1. amorphous HfO<sub>2</sub> with 6.7 OH/nm², reaction [C6H6N]* + Hf(OiPr)4 → OiPr* + [C6H6N]Hf(OiPr)3 (Hf(OiPr)4 = tetraisopropoxohafnium) at a full inhibitor layer of aniline (bound by aniline + OH* → C6H6N* + H2O; 4.2 per nm²), 1.19 nm² cell: HSE06-D3(BJ)//r²SCAN+rVV10 (remark: not checked against measurements; one patch of a glass that a learned potential made) final-state energy with products adsorbed, relative to reactants at infinite separation -0.34 eV